DFT results

Formula & Symmetry & Case & experiment & Method & Calculated E$_{g}$ [eV] \\
\hline
ordered Rb$_{0.2}$K$_{0.8}$F & No. 12 & (100) face, thickness t = 11.0 Å & - & LDA & 3.81 \\
HfPt3Pd4 & Immm & (010) surface, 4.0 Å film & - & r2SCAN+SOC & 0.00 \\
TaRhAl2 & P4/mmm & (110) surface, 4.1 Å film & - & PBEsol & 0.00 \\
wurtzite cadmium monoxide & - & - & CdO (Fm-3m): optical gap 2.5 eV (direct) & HSEsol & 0.98 \\
NpIrSn & No. 189 & - & - & HSE06 & 0.00 \\
CsAg$_{2}$Br$_{3}$ & No. 63 & - & - & HSE06@PBE & 3.33 \\
NaO$_{2}$Cl & No. 15 & (001) facet, 11.4 Å thick layer & - & HISS & 5.27 \\
AgSbS$_{3}$ & No. 12 & - & - & AM05 & 0.00 \\